First-principles data

With HSE06//r²SCAN+rVV10, we obtain for Cl-for-OH exchanged Si(111) (2.6 per nm²) starting from one OH on every top Si (1.15 nm² slab cell) (remark: r2SCAN+rVV10 missed its lab check on level shifts) a highest occupied energy level in the top half of the slab with respect to vacuum of -5.41 eV and a LUMO energy of the top half of the slab with respect to the vacuum level of -3.84 eV.